Calculated properties

We ran DFT-PBE on ScGa$_{3}$O$_{6}$ in Cm, #8 (-3.6% isotropic strain within the (001) plane) and found that its conduction-band effective mass is 0.31 m0.